{"compound": "gas-phase dissociation RhCp(CO)(PF3)⁻ → Rh(CO)(PF3) + Cp⁻", "method": "ωB97M-V//ωB97X-D3(BJ)", "remark": "not checked against measurements", "dissociation energy at 0 K [eV]": 2.71}
{"compound": "reaction Rh(acac)(CO)2* + O* → Rh(CO)2* + CH3C(O)2CHC(CH3)O* on Rh(111)", "system": "acac: acetylacetonate", "method": "RPBE//rev-vdW-DF2", "remark": "this method puts whole depositions too far uphill", "reaction energy (each species adsorbed separately) [eV]": 1.11}
{"compound": "gaseous SnOCl", "system": "name: chlorooxotin", "method": "ωB97M-V//ωB97X-D3(BJ)", "O 2p share of the orbital emptied by vertical ionization [%]": 33, "Sn 5s share of the orbital emptied by vertical ionization [%]": 27, "Sn 5p share of the orbital emptied by vertical ionization [%]": 20, "Cl 3p share of the orbital emptied by vertical ionization [%]": 18, "root-mean-square radius of the orbital emptied by vertical ionization [Å]": 1.9}
{"compound": "neutral Zn atom interacting with a neutral Br atom in vacuum", "system": "head-on impact, CM-frame energies, lowest electronic state obtained", "method": "scalar-relativistic PBE0", "remark": "not checked against measurements", "distance of closest approach (at 1000 eV) [Å]": 0.588, "distance of closest approach (at 3000 eV) [Å]": 0.409}